Computed values

Within DFT-r2SCAN, B2 PdIn(221) is found to have a surface energy of 1.0 J/m^2.